DFT results

According to r2SCAN, monoclinic AgInSe2O8 [C2/m, #12] has an atomic volume of 15 Å³/atom. According to r2SCAN+rVV10, monoclinic GaGeBi2 [Pm, #6] has an E_f of 0.0 eV/atom. At the r2SCAN+rVV10 level, hexagonal NbTiAg2S4 [P6_3/mmc, #194] shows an atomic volume of 19 Å³/atom. According to r2SCAN+U, orthorhombic Ti2Mn2CoCdO8 [Imm2, #44] has a spin-spiral stabilization energy relative to the most stable collinear configuration of 1.7 meV per magnetic atom, a spin rotation per unit length along the spiral propagation direction of 414 ° per nm, a spin-spiral period length 2π/q of 9 Å and an angle away from parallel or antiparallel alignment for the spiral's nearest rotating spins of 85 °. According to r2SCAN, tetragonal Ru4Nb5B [I4/mmm, #139] (without spin polarization) has a crystal density of 9.54 g cm⁻³, a cohesive energy per atom of 6.67 eV/atom and a N(E_F) of 0.655 per eV per atom. At the r2SCAN, harmonic level, orthorhombic strontium fluoride shows a lowest zone-centre optical mode frequency calculated with r2SCAN (negative if imaginary) of 60 cm-1, a maximum Γ-point phonon frequency ω_max (r²SCAN, no non-analytic term correction) of 375 cm-1, a r2SCAN frequency of the softest cell-doubling mode (imaginary shown as negative) of 38 cm-1, a r2SCAN most negative phonon frequency (0 if no imaginary modes) of 0 cm-1, a max. phonon freq. (r2SCAN) of 427 cm-1 and a mode-averaged phonon frequency ω_avg from the r2SCAN meta-GGA of 213 cm-1. Experimentally, SrF2 (fluorite, Fm-3m) has a highest zone-centre phonon of 383 cm⁻¹ (300 K). According to r2SCAN, orthorhombic W2InN5 [Pnnm, #58] has an E_f of -0.3 eV/atom. According to PBEsol, the (001) facet of triclinic Al2Ge2O7 [P1, #1] has an E_surf of 1.0 J m⁻².